DFT results

Compound	Symmetry	Functional	net magnetisation per magnetic atom with non-collinear spins allowed [Bohr magnetons]
ordered Ba1.5Sr0.5ZnIrO6	#224	r2SCAN	0.00
SrCu3O4	#223	r²SCAN+U	0.00
Hg2Ru2O7	Fd-3m	r²SCAN+rVV10	0.00
In2Tc2O7	#227	r2SCAN	0.00
Na2Ti7V2TcO22	#148	r²SCAN+U	0.00
BaGeIrO6	#149	r2SCAN	0.00
Ca2Fe3O7	#4	r2SCAN	0.00
Rb2TiIr3O12	R-3m	r2SCAN	0.00